Simulation summary

crystal & symmetry & system & functional & result \\
\hline
PdMg3 & Pm-3m & (111) surface, 7.2 Å film & EAM (force field) & surface energy 0.57 J m⁻² \\
HfTe5 & Cmcm, No. 63 & 2D sheet, 2-layer slab & PBE+D3(BJ) & ⟨d_NN⟩ 2.891 Å; thickness t measured between outermost atomic centres 12.36 Å; average interlayer distance d 7.171 Å \\